| Compound | Space group | Case | Functional | Calculated band gap E_g [eV] |
|---|---|---|---|---|
| HfGeO4(100) surface | I41/amd | film 10.0 angstroms in thickness | hybrid DFT (HSE06) | 5.1 |
| Pt3Ni(110) surface | Pmmm | film 4.4 angstroms in thickness | HSE12 | 0.0 |
| SrAu2AgZn2 | P-3m1 | (11-20) surface, 4.5 Å film | optPBE-vdW | 0.0 |
| Y5Bi4Se | I4/m | (100) surface, 9.7 Å film | DFT (PBEsol) | 0.0 |